First-principles data

r2SCAN run on TiSi2 (Cmcm), Rh migration by the interstitial mechanism, axes a < c < b finished: Bader charge on Rh in the most stable configuration = -2.80 e, μ(Rh) in the lowest-energy state = 0 μ_B, relaxation volume Ω_rel of the lowest-energy state = 24.1 Å³, shortest Rh–Si interatomic distance in the most stable configuration = 2.20 angstrom, shortest Rh–Ti interatomic distance in the most stable configuration = 2.80 angstrom
r²SCAN on r²SCAN+rVV10 geometries run on pristine Rh(111), surface Rh atom (bonded to 9 Rh, and to W of the adsorbate; 0.1 Å above the adsorbate-free surface's top heavy atom; one of 2 alike) beside the adsorbed product of the step WCl4* → WCl3* + Cl* (earlier: WCl5 dissociates at its bond to Cl), θ = 1.01 nm⁻² (remark: the product may have lower forms) finished: initial-state Bader charge of Rh (no core hole) = -0.20 e, net Bader charge of the core-ionized rhodium atom, core-hole charge included = -0.29 e, range of initial-state Rh 3d5/2 core-level shifts among like atoms (max − min) = 0.29 eV
r2SCAN run on HfC (#225), Rh diffusing by the vacancy mechanism, substitutional on the Hf site, paired with V_Hf finished: Bader charge on Rh in the most stable configuration = 0.18 e, μ(Rh) in the lowest-energy state = 0 μ_B, relaxation volume Ω_rel of the lowest-energy state = -3.0 Å³, shortest Rh–C interatomic distance in the most stable configuration = 2.19 angstrom
r2SCAN run on an extra Rh atom in amorphous Ta2O5, charge +2, mean over cells' lowest sites (remark: a learned potential made the glass) finished: net Bader charge of Rh = 1.09 e, total spin moment M_tot = 1 μ_B